Relaxed structures from a DFT study of an adlayer of OH on Ir(100)

They can include metastable forms and reference structures, such as a clean host or a free molecule. Learned potentials proposed many of the starting structures, and made any amorphous part.

A slab (HIr80O), relaxed in rev-vdW-DF2 with the first 48 atoms held:
82
Lattice="10.9144 0 0 0 10.9144 0 0 0 22.5" pbc="T T F"
Ir 0 0 6
Ir 2.729 0 6
Ir 5.457 0 6
Ir 8.186 0 6
Ir 0 2.729 6
Ir 2.729 2.729 6
Ir 5.457 2.729 6
Ir 8.186 2.729 6
Ir 0 5.457 6
Ir 2.729 5.457 6
Ir 5.457 5.457 6
Ir 8.186 5.457 6
Ir 0 8.186 6
Ir 2.729 8.186 6
Ir 5.457 8.186 6
Ir 8.186 8.186 6
Ir 1.364 1.364 7.929
Ir 4.093 1.364 7.929
Ir 6.822 1.364 7.929
Ir 9.55 1.364 7.929
Ir 1.364 4.093 7.929
Ir 4.093 4.093 7.929
Ir 6.822 4.093 7.929
Ir 9.55 4.093 7.929
Ir 1.364 6.822 7.929
Ir 4.093 6.822 7.929
Ir 6.822 6.822 7.929
Ir 9.55 6.822 7.929
Ir 1.364 9.55 7.929
Ir 4.093 9.55 7.929
Ir 6.822 9.55 7.929
Ir 9.55 9.55 7.929
Ir 0 0 9.859
Ir 2.729 0 9.859
Ir 5.457 0 9.859
Ir 8.186 0 9.859
Ir 0 2.729 9.859
Ir 2.729 2.729 9.859
Ir 5.457 2.729 9.859
Ir 8.186 2.729 9.859
Ir 0 5.457 9.859
Ir 2.729 5.457 9.859
Ir 5.457 5.457 9.859
Ir 8.186 5.457 9.859
Ir 0 8.186 9.859
Ir 2.729 8.186 9.859
Ir 5.457 8.186 9.859
Ir 8.186 8.186 9.859
Ir 1.364 1.365 11.813
Ir 4.099 1.363 11.81
Ir 6.822 1.363 11.817
Ir 9.545 1.363 11.81
Ir 1.364 4.092 11.812
Ir 4.101 4.093 11.809
Ir 6.822 4.094 11.819
Ir 9.542 4.093 11.809
Ir 1.364 6.82 11.831
Ir 4.081 6.829 11.832
Ir 6.822 6.819 11.815
Ir 9.562 6.829 11.832
Ir 4.08 9.542 11.833
Ir 9.563 9.542 11.833
Ir 1.364 9.553 11.834
Ir 6.822 9.551 11.816
Ir 2.733 0.024 13.634
Ir 5.459 0.004 13.64
Ir 8.184 0.004 13.64
Ir 10.91 0.024 13.634
Ir 2.73 2.73 13.633
Ir 5.456 2.728 13.636
Ir 8.187 2.728 13.636
Ir 10.913 2.73 13.633
Ir 2.73 5.435 13.633
Ir 10.913 5.435 13.633
Ir 5.459 5.453 13.64
Ir 8.184 5.453 13.64
Ir 5.473 8.186 13.64
Ir 8.17 8.186 13.64
Ir 2.798 8.181 13.715
Ir 10.846 8.181 13.715
O 1.365 8.212 15.256
H 1.364 7.332 15.687

A slab (HIr80O), relaxed in rev-vdW-DF2 with the first 48 atoms held:
82
Lattice="10.9144 0 0 0 10.9144 0 0 0 22.5" pbc="T T F"
Ir 0 0 6
Ir 2.729 0 6
Ir 5.457 0 6
Ir 8.186 0 6
Ir 0 2.729 6
Ir 2.729 2.729 6
Ir 5.457 2.729 6
Ir 8.186 2.729 6
Ir 0 5.457 6
Ir 2.729 5.457 6
Ir 5.457 5.457 6
Ir 8.186 5.457 6
Ir 0 8.186 6
Ir 2.729 8.186 6
Ir 5.457 8.186 6
Ir 8.186 8.186 6
Ir 1.364 1.364 7.929
Ir 4.093 1.364 7.929
Ir 6.822 1.364 7.929
Ir 9.55 1.364 7.929
Ir 1.364 4.093 7.929
Ir 4.093 4.093 7.929
Ir 6.822 4.093 7.929
Ir 9.55 4.093 7.929
Ir 1.364 6.822 7.929
Ir 4.093 6.822 7.929
Ir 6.822 6.822 7.929
Ir 9.55 6.822 7.929
Ir 1.364 9.55 7.929
Ir 4.093 9.55 7.929
Ir 6.822 9.55 7.929
Ir 9.55 9.55 7.929
Ir 0 0 9.859
Ir 2.729 0 9.859
Ir 5.457 0 9.859
Ir 8.186 0 9.859
Ir 0 2.729 9.859
Ir 2.729 2.729 9.859
Ir 5.457 2.729 9.859
Ir 8.186 2.729 9.859
Ir 0 5.457 9.859
Ir 2.729 5.457 9.859
Ir 5.457 5.457 9.859
Ir 8.186 5.457 9.859
Ir 0 8.186 9.859
Ir 2.729 8.186 9.859
Ir 5.457 8.186 9.859
Ir 8.186 8.186 9.859
Ir 1.361 1.361 11.815
Ir 4.088 1.364 11.812
Ir 6.825 1.37 11.812
Ir 9.553 1.361 11.815
Ir 1.364 4.088 11.812
Ir 4.097 4.098 11.839
Ir 9.545 4.089 11.812
Ir 1.37 6.825 11.812
Ir 6.819 6.819 11.833
Ir 9.551 6.827 11.811
Ir 4.089 9.545 11.812
Ir 1.361 9.553 11.815
Ir 6.827 9.551 11.811
Ir 9.554 9.554 11.816
Ir 6.802 4.112 11.852
Ir 4.111 6.802 11.852
Ir 0 0 13.64
Ir 8.186 0.002 13.638
Ir 2.721 2.721 13.637
Ir 5.455 2.691 13.64
Ir 8.189 2.726 13.638
Ir 10.912 2.729 13.638
Ir 2.691 5.455 13.641
Ir 8.22 5.461 13.636
Ir 10.913 5.457 13.632
Ir 0.002 8.186 13.638
Ir 2.726 8.189 13.638
Ir 5.461 8.22 13.636
Ir 8.192 8.192 13.638
Ir 2.729 10.912 13.637
Ir 5.457 10.913 13.632
Ir 5.462 5.462 13.737
O 5.417 5.416 15.686
H 6.068 6.049 16.05

A slab (H4Ir80O4), relaxed in rev-vdW-DF2 with the first 48 atoms held:
88
Lattice="10.9144 0 0 0 10.9144 0 0 0 22.5" pbc="T T F"
Ir 0 0 6
Ir 2.729 0 6
Ir 5.457 0 6
Ir 8.186 0 6
Ir 0 2.729 6
Ir 2.729 2.729 6
Ir 5.457 2.729 6
Ir 8.186 2.729 6
Ir 0 5.457 6
Ir 2.729 5.457 6
Ir 5.457 5.457 6
Ir 8.186 5.457 6
Ir 0 8.186 6
Ir 2.729 8.186 6
Ir 5.457 8.186 6
Ir 8.186 8.186 6
Ir 1.364 1.364 7.929
Ir 4.093 1.364 7.929
Ir 6.822 1.364 7.929
Ir 9.55 1.364 7.929
Ir 1.364 4.093 7.929
Ir 4.093 4.093 7.929
Ir 6.822 4.093 7.929
Ir 9.55 4.093 7.929
Ir 1.364 6.822 7.929
Ir 4.093 6.822 7.929
Ir 6.822 6.822 7.929
Ir 9.55 6.822 7.929
Ir 1.364 9.55 7.929
Ir 4.093 9.55 7.929
Ir 6.822 9.55 7.929
Ir 9.55 9.55 7.929
Ir 0 0 9.859
Ir 2.729 0 9.859
Ir 5.457 0 9.859
Ir 8.186 0 9.859
Ir 0 2.729 9.859
Ir 2.729 2.729 9.859
Ir 5.457 2.729 9.859
Ir 8.186 2.729 9.859
Ir 0 5.457 9.859
Ir 2.729 5.457 9.859
Ir 5.457 5.457 9.859
Ir 8.186 5.457 9.859
Ir 0 8.186 9.859
Ir 2.729 8.186 9.859
Ir 5.457 8.186 9.859
Ir 8.186 8.186 9.859
Ir 1.353 1.359 11.805
Ir 4.093 1.37 11.8
Ir 6.833 1.359 11.805
Ir 9.55 1.367 11.818
Ir 1.357 4.101 11.809
Ir 4.093 4.089 11.804
Ir 6.829 4.101 11.809
Ir 9.55 4.091 11.82
Ir 1.358 6.825 11.838
Ir 4.093 6.819 11.817
Ir 6.828 6.825 11.838
Ir 9.55 6.82 11.828
Ir 1.358 9.545 11.834
Ir 6.827 9.545 11.834
Ir 4.093 9.552 11.814
Ir 9.55 9.557 11.827
Ir 2.75 0.023 13.627
Ir 5.436 0.023 13.627
Ir 0.006 2.727 13.619
Ir 2.733 2.728 13.63
Ir 5.453 2.728 13.63
Ir 8.18 2.727 13.619
Ir 2.743 5.434 13.628
Ir 5.443 5.434 13.628
Ir 0.084 0.035 13.694
Ir 8.102 0.035 13.694
Ir 0.077 5.436 13.704
Ir 8.109 5.436 13.704
Ir 0.081 8.193 13.69
Ir 2.684 8.19 13.714
Ir 5.502 8.189 13.714
Ir 8.104 8.193 13.69
O 9.55 5.516 15.216
O 9.55 8.189 15.218
O 4.093 8.188 15.266
O 9.55 10.809 15.262
H 9.55 6.437 15.583
H 4.093 9.097 15.636
H 9.55 9.097 15.628
H 9.55 0.723 15.78

A slab (H4Ir80O4), relaxed in rev-vdW-DF2 with the first 48 atoms held:
88
Lattice="10.9144 0 0 0 10.9144 0 0 0 22.5" pbc="T T F"
Ir 0 0 6
Ir 2.729 0 6
Ir 5.457 0 6
Ir 8.186 0 6
Ir 0 2.729 6
Ir 2.729 2.729 6
Ir 5.457 2.729 6
Ir 8.186 2.729 6
Ir 0 5.457 6
Ir 2.729 5.457 6
Ir 5.457 5.457 6
Ir 8.186 5.457 6
Ir 0 8.186 6
Ir 2.729 8.186 6
Ir 5.457 8.186 6
Ir 8.186 8.186 6
Ir 1.364 1.364 7.929
Ir 4.093 1.364 7.929
Ir 6.822 1.364 7.929
Ir 9.55 1.364 7.929
Ir 1.364 4.093 7.929
Ir 4.093 4.093 7.929
Ir 6.822 4.093 7.929
Ir 9.55 4.093 7.929
Ir 1.364 6.822 7.929
Ir 4.093 6.822 7.929
Ir 6.822 6.822 7.929
Ir 9.55 6.822 7.929
Ir 1.364 9.55 7.929
Ir 4.093 9.55 7.929
Ir 6.822 9.55 7.929
Ir 9.55 9.55 7.929
Ir 0 0 9.859
Ir 2.729 0 9.859
Ir 5.457 0 9.859
Ir 8.186 0 9.859
Ir 0 2.729 9.859
Ir 2.729 2.729 9.859
Ir 5.457 2.729 9.859
Ir 8.186 2.729 9.859
Ir 0 5.457 9.859
Ir 2.729 5.457 9.859
Ir 5.457 5.457 9.859
Ir 8.186 5.457 9.859
Ir 0 8.186 9.859
Ir 2.729 8.186 9.859
Ir 5.457 8.186 9.859
Ir 8.186 8.186 9.859
Ir 1.338 1.366 11.821
Ir 4.093 1.365 11.796
Ir 6.849 1.366 11.821
Ir 9.55 1.362 11.831
Ir 1.341 4.09 11.821
Ir 4.093 4.093 11.795
Ir 6.845 4.09 11.82
Ir 9.55 4.1 11.83
Ir 1.374 6.818 11.824
Ir 4.093 6.822 11.82
Ir 6.812 6.818 11.824
Ir 9.55 6.823 11.813
Ir 1.374 9.555 11.824
Ir 4.093 9.551 11.821
Ir 6.813 9.555 11.824
Ir 9.55 9.55 11.815
Ir 2.745 0.016 13.628
Ir 5.442 0.017 13.628
Ir 2.757 2.728 13.627
Ir 5.43 2.729 13.627
Ir 2.749 5.44 13.628
Ir 5.436 5.44 13.628
Ir 8.195 8.184 13.619
Ir 10.905 8.184 13.619
Ir 0.092 2.736 13.681
Ir 8.092 2.736 13.682
Ir 0.085 5.488 13.696
Ir 8.102 5.488 13.695
Ir 2.663 8.191 13.709
Ir 5.523 8.19 13.709
Ir 0.076 10.896 13.704
Ir 8.109 10.896 13.705
O 9.55 0.07 15.213
O 9.55 2.724 15.212
O 9.55 5.347 15.26
O 4.093 8.181 15.253
H 9.55 0.997 15.573
H 9.55 3.625 15.634
H 4.093 9.082 15.641
H 9.552 6.178 15.775

A slab (H4Ir80O4), relaxed in rev-vdW-DF2 with the first 48 atoms held:
88
Lattice="10.9144 0 0 0 10.9144 0 0 0 22.5" pbc="T T F"
Ir 0 0 6
Ir 2.729 0 6
Ir 5.457 0 6
Ir 8.186 0 6
Ir 0 2.729 6
Ir 2.729 2.729 6
Ir 5.457 2.729 6
Ir 8.186 2.729 6
Ir 0 5.457 6
Ir 2.729 5.457 6
Ir 5.457 5.457 6
Ir 8.186 5.457 6
Ir 0 8.186 6
Ir 2.729 8.186 6
Ir 5.457 8.186 6
Ir 8.186 8.186 6
Ir 1.364 1.364 7.929
Ir 4.093 1.364 7.929
Ir 6.822 1.364 7.929
Ir 9.55 1.364 7.929
Ir 1.364 4.093 7.929
Ir 4.093 4.093 7.929
Ir 6.822 4.093 7.929
Ir 9.55 4.093 7.929
Ir 1.364 6.822 7.929
Ir 4.093 6.822 7.929
Ir 6.822 6.822 7.929
Ir 9.55 6.822 7.929
Ir 1.364 9.55 7.929
Ir 4.093 9.55 7.929
Ir 6.822 9.55 7.929
Ir 9.55 9.55 7.929
Ir 0 0 9.859
Ir 2.729 0 9.859
Ir 5.457 0 9.859
Ir 8.186 0 9.859
Ir 0 2.729 9.859
Ir 2.729 2.729 9.859
Ir 5.457 2.729 9.859
Ir 8.186 2.729 9.859
Ir 0 5.457 9.859
Ir 2.729 5.457 9.859
Ir 5.457 5.457 9.859
Ir 8.186 5.457 9.859
Ir 0 8.186 9.859
Ir 2.729 8.186 9.859
Ir 5.457 8.186 9.859
Ir 8.186 8.186 9.859
Ir 1.364 1.367 11.78
Ir 4.093 1.366 11.801
Ir 6.822 1.367 11.78
Ir 9.55 1.366 11.801
Ir 1.364 4.105 11.824
Ir 4.093 4.087 11.82
Ir 6.822 4.105 11.824
Ir 9.55 4.087 11.82
Ir 4.093 6.822 11.826
Ir 9.55 6.822 11.826
Ir 1.364 9.535 11.824
Ir 6.822 9.535 11.824
Ir 4.093 9.558 11.814
Ir 9.55 9.558 11.814
Ir 1.364 6.818 11.853
Ir 6.822 6.818 11.853
Ir 0.001 0.024 13.623
Ir 2.728 0.024 13.623
Ir 5.458 0.024 13.623
Ir 8.185 0.024 13.623
Ir 0.004 2.703 13.622
Ir 2.724 2.703 13.622
Ir 5.461 2.703 13.622
Ir 8.182 2.703 13.622
Ir 0.063 5.43 13.711
Ir 2.666 5.43 13.711
Ir 5.52 5.43 13.711
Ir 8.123 5.43 13.711
Ir 0.059 8.226 13.7
Ir 2.67 8.226 13.7
Ir 5.516 8.226 13.7
Ir 8.127 8.226 13.7
O 4.093 5.488 15.223
O 9.55 5.487 15.223
O 4.093 8.117 15.273
O 9.55 8.117 15.273
H 4.093 6.411 15.595
H 9.55 6.41 15.596
H 4.093 8.961 15.766
H 9.55 8.962 15.766

A slab (H4Ir80O4), relaxed in rev-vdW-DF2 with the first 48 atoms held:
88
Lattice="10.9144 0 0 0 10.9144 0 0 0 22.5" pbc="T T F"
Ir 0 0 6
Ir 2.729 0 6
Ir 5.457 0 6
Ir 8.186 0 6
Ir 0 2.729 6
Ir 2.729 2.729 6
Ir 5.457 2.729 6
Ir 8.186 2.729 6
Ir 0 5.457 6
Ir 2.729 5.457 6
Ir 5.457 5.457 6
Ir 8.186 5.457 6
Ir 0 8.186 6
Ir 2.729 8.186 6
Ir 5.457 8.186 6
Ir 8.186 8.186 6
Ir 1.364 1.364 7.929
Ir 4.093 1.364 7.929
Ir 6.822 1.364 7.929
Ir 9.55 1.364 7.929
Ir 1.364 4.093 7.929
Ir 4.093 4.093 7.929
Ir 6.822 4.093 7.929
Ir 9.55 4.093 7.929
Ir 1.364 6.822 7.929
Ir 4.093 6.822 7.929
Ir 6.822 6.822 7.929
Ir 9.55 6.822 7.929
Ir 1.364 9.55 7.929
Ir 4.093 9.55 7.929
Ir 6.822 9.55 7.929
Ir 9.55 9.55 7.929
Ir 0 0 9.859
Ir 2.729 0 9.859
Ir 5.457 0 9.859
Ir 8.186 0 9.859
Ir 0 2.729 9.859
Ir 2.729 2.729 9.859
Ir 5.457 2.729 9.859
Ir 8.186 2.729 9.859
Ir 0 5.457 9.859
Ir 2.729 5.457 9.859
Ir 5.457 5.457 9.859
Ir 8.186 5.457 9.859
Ir 0 8.186 9.859
Ir 2.729 8.186 9.859
Ir 5.457 8.186 9.859
Ir 8.186 8.186 9.859
Ir 1.34 1.364 11.825
Ir 4.093 1.362 11.797
Ir 6.846 1.363 11.825
Ir 9.55 1.363 11.829
Ir 1.359 4.094 11.837
Ir 4.093 4.093 11.813
Ir 6.827 4.094 11.837
Ir 9.55 4.098 11.827
Ir 1.374 6.81 11.821
Ir 4.093 6.827 11.819
Ir 6.812 6.81 11.82
Ir 9.55 6.826 11.812
Ir 4.093 9.55 11.803
Ir 9.55 9.548 11.818
Ir 1.353 9.564 11.807
Ir 6.832 9.564 11.807
Ir 2.753 2.71 13.629
Ir 5.433 2.71 13.629
Ir 0.004 8.185 13.618
Ir 2.73 8.206 13.627
Ir 5.455 8.206 13.627
Ir 8.182 8.185 13.618
Ir 2.748 10.909 13.628
Ir 5.438 10.909 13.628
Ir 0.09 2.735 13.683
Ir 8.095 2.735 13.683
Ir 0.071 5.49 13.699
Ir 2.682 5.466 13.713
Ir 5.504 5.466 13.713
Ir 8.115 5.49 13.699
Ir 0.077 10.893 13.702
Ir 8.109 10.893 13.702
O 9.55 0.056 15.211
O 9.55 2.714 15.218
O 9.55 5.357 15.264
O 4.093 5.462 15.265
H 9.549 0.98 15.578
H 4.093 6.37 15.638
H 9.55 3.607 15.652
H 9.55 6.199 15.762

A slab (H6Ir80O6), relaxed in rev-vdW-DF2 with the first 48 atoms held:
92
Lattice="10.9144 0 0 0 10.9144 0 0 0 22.5" pbc="T T F"
Ir 0 0 6
Ir 2.729 0 6
Ir 5.457 0 6
Ir 8.186 0 6
Ir 0 2.729 6
Ir 2.729 2.729 6
Ir 5.457 2.729 6
Ir 8.186 2.729 6
Ir 0 5.457 6
Ir 2.729 5.457 6
Ir 5.457 5.457 6
Ir 8.186 5.457 6
Ir 0 8.186 6
Ir 2.729 8.186 6
Ir 5.457 8.186 6
Ir 8.186 8.186 6
Ir 1.364 1.364 7.929
Ir 4.093 1.364 7.929
Ir 6.822 1.364 7.929
Ir 9.55 1.364 7.929
Ir 1.364 4.093 7.929
Ir 4.093 4.093 7.929
Ir 6.822 4.093 7.929
Ir 9.55 4.093 7.929
Ir 1.364 6.822 7.929
Ir 4.093 6.822 7.929
Ir 6.822 6.822 7.929
Ir 9.55 6.822 7.929
Ir 1.364 9.55 7.929
Ir 4.093 9.55 7.929
Ir 6.822 9.55 7.929
Ir 9.55 9.55 7.929
Ir 0 0 9.859
Ir 2.729 0 9.859
Ir 5.457 0 9.859
Ir 8.186 0 9.859
Ir 0 2.729 9.859
Ir 2.729 2.729 9.859
Ir 5.457 2.729 9.859
Ir 8.186 2.729 9.859
Ir 0 5.457 9.859
Ir 2.729 5.457 9.859
Ir 5.457 5.457 9.859
Ir 8.186 5.457 9.859
Ir 0 8.186 9.859
Ir 2.729 8.186 9.859
Ir 5.457 8.186 9.859
Ir 8.186 8.186 9.859
Ir 1.334 1.365 11.807
Ir 4.093 1.366 11.787
Ir 6.852 1.365 11.807
Ir 9.55 1.367 11.821
Ir 1.358 4.096 11.829
Ir 4.093 4.089 11.806
Ir 6.828 4.096 11.829
Ir 9.55 4.094 11.817
Ir 1.373 6.82 11.839
Ir 4.093 6.824 11.817
Ir 6.813 6.82 11.839
Ir 9.55 6.823 11.811
Ir 1.358 9.545 11.826
Ir 6.828 9.545 11.826
Ir 4.093 9.557 11.802
Ir 9.55 9.555 11.814
Ir 2.754 0.019 13.622
Ir 5.432 0.019 13.622
Ir 2.751 2.707 13.621
Ir 5.434 2.707 13.621
Ir 0.088 0.007 13.681
Ir 8.098 0.007 13.681
Ir 0.088 2.732 13.681
Ir 8.098 2.732 13.682
Ir 2.678 5.435 13.706
Ir 5.508 5.435 13.706
Ir 0.071 5.46 13.688
Ir 8.114 5.46 13.688
Ir 0.064 8.192 13.686
Ir 2.674 8.221 13.694
Ir 5.512 8.221 13.694
Ir 8.121 8.192 13.686
O 9.55 2.705 15.229
O 9.55 5.444 15.239
O 4.093 5.495 15.229
O 9.55 8.184 15.241
O 9.55 10.902 15.228
O 4.093 8.125 15.271
H 9.55 0.885 15.648
H 4.093 6.42 15.593
H 9.55 9.089 15.645
H 9.55 3.596 15.659
H 9.55 6.341 15.657
H 4.093 8.98 15.746

A slab (H6Ir80O6), relaxed in rev-vdW-DF2 with the first 48 atoms held:
92
Lattice="10.9144 0 0 0 10.9144 0 0 0 22.5" pbc="T T F"
Ir 0 0 6
Ir 2.729 0 6
Ir 5.457 0 6
Ir 8.186 0 6
Ir 0 2.729 6
Ir 2.729 2.729 6
Ir 5.457 2.729 6
Ir 8.186 2.729 6
Ir 0 5.457 6
Ir 2.729 5.457 6
Ir 5.457 5.457 6
Ir 8.186 5.457 6
Ir 0 8.186 6
Ir 2.729 8.186 6
Ir 5.457 8.186 6
Ir 8.186 8.186 6
Ir 1.364 1.364 7.929
Ir 4.093 1.364 7.929
Ir 6.822 1.364 7.929
Ir 9.55 1.364 7.929
Ir 1.364 4.093 7.929
Ir 4.093 4.093 7.929
Ir 6.822 4.093 7.929
Ir 9.55 4.093 7.929
Ir 1.364 6.822 7.929
Ir 4.093 6.822 7.929
Ir 6.822 6.822 7.929
Ir 9.55 6.822 7.929
Ir 1.364 9.55 7.929
Ir 4.093 9.55 7.929
Ir 6.822 9.55 7.929
Ir 9.55 9.55 7.929
Ir 0 0 9.859
Ir 2.729 0 9.859
Ir 5.457 0 9.859
Ir 8.186 0 9.859
Ir 0 2.729 9.859
Ir 2.729 2.729 9.859
Ir 5.457 2.729 9.859
Ir 8.186 2.729 9.859
Ir 0 5.457 9.859
Ir 2.729 5.457 9.859
Ir 5.457 5.457 9.859
Ir 8.186 5.457 9.859
Ir 0 8.186 9.859
Ir 2.729 8.186 9.859
Ir 5.457 8.186 9.859
Ir 8.186 8.186 9.859
Ir 1.352 1.371 11.823
Ir 4.092 1.366 11.805
Ir 6.83 1.372 11.822
Ir 9.549 1.366 11.819
Ir 1.354 4.09 11.824
Ir 4.092 4.093 11.805
Ir 6.83 4.088 11.821
Ir 9.549 4.097 11.818
Ir 1.352 6.828 11.823
Ir 4.092 6.823 11.805
Ir 6.83 6.829 11.822
Ir 9.549 6.823 11.819
Ir 1.354 9.547 11.824
Ir 4.092 9.55 11.805
Ir 6.83 9.546 11.821
Ir 9.549 9.554 11.818
Ir 2.749 0 13.617
Ir 2.749 5.458 13.617
Ir 5.437 5.456 13.617
Ir 5.437 10.913 13.616
Ir 0.085 0.006 13.683
Ir 8.097 0.007 13.681
Ir 0.076 2.733 13.687
Ir 2.683 2.731 13.706
Ir 5.502 2.73 13.706
Ir 8.109 2.735 13.686
Ir 0.085 5.463 13.682
Ir 8.097 5.464 13.681
Ir 0.076 8.19 13.687
Ir 2.683 8.188 13.706
Ir 5.502 8.188 13.706
Ir 8.109 8.192 13.686
O 9.547 2.725 15.231
O 9.548 5.441 15.231
O 9.549 8.183 15.23
O 9.548 10.898 15.231
O 4.091 2.74 15.26
O 4.091 8.198 15.26
H 9.548 3.628 15.641
H 4.095 3.657 15.612
H 4.094 9.115 15.612
H 9.551 9.086 15.64
H 9.55 0.875 15.66
H 9.55 6.333 15.66

A slab (H6Ir80O6), relaxed in rev-vdW-DF2 with the first 48 atoms held:
92
Lattice="10.9144 0 0 0 10.9144 0 0 0 22.5" pbc="T T F"
Ir 0 0 6
Ir 2.729 0 6
Ir 5.457 0 6
Ir 8.186 0 6
Ir 0 2.729 6
Ir 2.729 2.729 6
Ir 5.457 2.729 6
Ir 8.186 2.729 6
Ir 0 5.457 6
Ir 2.729 5.457 6
Ir 5.457 5.457 6
Ir 8.186 5.457 6
Ir 0 8.186 6
Ir 2.729 8.186 6
Ir 5.457 8.186 6
Ir 8.186 8.186 6
Ir 1.364 1.364 7.929
Ir 4.093 1.364 7.929
Ir 6.822 1.364 7.929
Ir 9.55 1.364 7.929
Ir 1.364 4.093 7.929
Ir 4.093 4.093 7.929
Ir 6.822 4.093 7.929
Ir 9.55 4.093 7.929
Ir 1.364 6.822 7.929
Ir 4.093 6.822 7.929
Ir 6.822 6.822 7.929
Ir 9.55 6.822 7.929
Ir 1.364 9.55 7.929
Ir 4.093 9.55 7.929
Ir 6.822 9.55 7.929
Ir 9.55 9.55 7.929
Ir 0 0 9.859
Ir 2.729 0 9.859
Ir 5.457 0 9.859
Ir 8.186 0 9.859
Ir 0 2.729 9.859
Ir 2.729 2.729 9.859
Ir 5.457 2.729 9.859
Ir 8.186 2.729 9.859
Ir 0 5.457 9.859
Ir 2.729 5.457 9.859
Ir 5.457 5.457 9.859
Ir 8.186 5.457 9.859
Ir 0 8.186 9.859
Ir 2.729 8.186 9.859
Ir 5.457 8.186 9.859
Ir 8.186 8.186 9.859
Ir 1.381 1.356 11.824
Ir 4.093 1.365 11.818
Ir 6.805 1.356 11.824
Ir 9.55 1.366 11.8
Ir 1.38 4.1 11.823
Ir 4.093 4.097 11.819
Ir 6.806 4.1 11.823
Ir 9.55 4.093 11.801
Ir 1.348 6.813 11.824
Ir 4.093 6.823 11.799
Ir 6.838 6.814 11.824
Ir 9.55 6.823 11.818
Ir 1.349 9.557 11.823
Ir 4.093 9.55 11.802
Ir 6.838 9.557 11.823
Ir 9.55 9.555 11.82
Ir 8.208 2.727 13.615
Ir 10.892 2.727 13.616
Ir 2.752 8.184 13.616
Ir 5.434 8.184 13.616
Ir 0.065 0.028 13.693
Ir 8.121 0.028 13.693
Ir 2.641 2.736 13.677
Ir 5.545 2.736 13.677
Ir 0.053 5.439 13.703
Ir 8.132 5.439 13.703
Ir 2.665 5.485 13.693
Ir 5.521 5.485 13.693
Ir 0.088 8.193 13.677
Ir 8.098 8.193 13.677
Ir 2.674 10.896 13.704
Ir 5.512 10.896 13.703
O 4.093 0.073 15.224
O 4.093 2.721 15.218
O 9.55 5.529 15.225
O 9.55 8.179 15.217
O 4.093 5.359 15.267
O 9.55 10.816 15.265
H 4.093 1.007 15.567
H 4.093 3.619 15.642
H 9.55 6.464 15.569
H 9.55 9.077 15.641
H 9.549 0.749 15.753
H 4.093 6.207 15.754

A slab (H6Ir80O6), relaxed in rev-vdW-DF2 with the first 48 atoms held:
92
Lattice="10.9144 0 0 0 10.9144 0 0 0 22.5" pbc="T T F"
Ir 0 0 6
Ir 2.729 0 6
Ir 5.457 0 6
Ir 8.186 0 6
Ir 0 2.729 6
Ir 2.729 2.729 6
Ir 5.457 2.729 6
Ir 8.186 2.729 6
Ir 0 5.457 6
Ir 2.729 5.457 6
Ir 5.457 5.457 6
Ir 8.186 5.457 6
Ir 0 8.186 6
Ir 2.729 8.186 6
Ir 5.457 8.186 6
Ir 8.186 8.186 6
Ir 1.364 1.364 7.929
Ir 4.093 1.364 7.929
Ir 6.822 1.364 7.929
Ir 9.55 1.364 7.929
Ir 1.364 4.093 7.929
Ir 4.093 4.093 7.929
Ir 6.822 4.093 7.929
Ir 9.55 4.093 7.929
Ir 1.364 6.822 7.929
Ir 4.093 6.822 7.929
Ir 6.822 6.822 7.929
Ir 9.55 6.822 7.929
Ir 1.364 9.55 7.929
Ir 4.093 9.55 7.929
Ir 6.822 9.55 7.929
Ir 9.55 9.55 7.929
Ir 0 0 9.859
Ir 2.729 0 9.859
Ir 5.457 0 9.859
Ir 8.186 0 9.859
Ir 0 2.729 9.859
Ir 2.729 2.729 9.859
Ir 5.457 2.729 9.859
Ir 8.186 2.729 9.859
Ir 0 5.457 9.859
Ir 2.729 5.457 9.859
Ir 5.457 5.457 9.859
Ir 8.186 5.457 9.859
Ir 0 8.186 9.859
Ir 2.729 8.186 9.859
Ir 5.457 8.186 9.859
Ir 8.186 8.186 9.859
Ir 1.349 1.356 11.821
Ir 4.093 1.369 11.798
Ir 6.837 1.356 11.821
Ir 9.55 1.375 11.817
Ir 1.364 4.095 11.813
Ir 4.093 4.095 11.809
Ir 6.822 4.095 11.813
Ir 9.55 4.095 11.809
Ir 1.381 6.828 11.825
Ir 4.093 6.818 11.82
Ir 6.805 6.828 11.825
Ir 9.55 6.819 11.805
Ir 1.363 9.548 11.835
Ir 6.823 9.548 11.835
Ir 9.55 9.549 11.812
Ir 4.093 9.555 11.812
Ir 2.748 2.728 13.617
Ir 5.438 2.728 13.616
Ir 8.199 5.454 13.617
Ir 10.901 5.454 13.617
Ir 0.066 0.01 13.681
Ir 2.674 0.032 13.69
Ir 5.512 0.032 13.691
Ir 8.12 0.01 13.681
Ir 0.083 2.761 13.69
Ir 8.103 2.761 13.69
Ir 2.655 5.438 13.699
Ir 5.531 5.438 13.699
Ir 0.052 8.166 13.704
Ir 2.656 8.191 13.683
Ir 5.53 8.19 13.683
Ir 8.134 8.166 13.704
O 9.55 0.007 15.227
O 4.093 5.517 15.216
O 4.093 8.183 15.225
O 9.55 8.257 15.229
O 9.55 2.628 15.259
O 4.093 10.815 15.272
H 9.55 0.919 15.627
H 4.093 6.441 15.578
H 4.093 9.087 15.637
H 9.55 9.187 15.578
H 4.093 0.749 15.759
H 9.55 3.466 15.76
